DFT results

r2SCAN+rVV10 gives monoclinic C2O4Zn in No. 14 a net magnetization of 0.0 μB/atom.
hybrid DFT (HSE06) predicts that orthorhombic K2O3Sn in No. 62 has a calculated minimum direct band gap of 3.93 eV.
DFT (r2SCAN) predicts that hexagonal FeSc2Tc3 in No. 194 has a density of 7.46 g/cm³, an energy relative to competing phases of 3 meV/atom, a cohesive energy Ec of 5.53 eV per atom and a N(EF) of 0.76 per eV per atom.
hybrid DFT (HSE06) predicts that Sr2V3O9 in Cc has a calculated bandgap energy of 3.2 eV.